Calculated properties

1. B2 Ga2 N3 P1 [Pmm2, no. 25]: rev-vdW-DF2 density of states within about 0.2 eV of the Fermi level 0.205 states/eV per atom
2. S4 Sn1 V1 [P2/m, no. 10], +1.6% [001] uniaxial strain: r2SCAN density of states within about 0.2 eV of the Fermi level 0.473 states/eV per atom, spin polarisation near the Fermi level 70.66 %, largest spin moment on one atom 1.196 μB
3. AlB2-type TaB2: r2SCAN density of states within about 0.2 eV of the Fermi level 0.317 states/eV per atom, mean Fermi velocity 9.101 10⁵ m/s
4. C5 Mo2 W3 [Cm, no. 8]: PBEsol density of states within about 0.2 eV of the Fermi level 0.176 states/eV per atom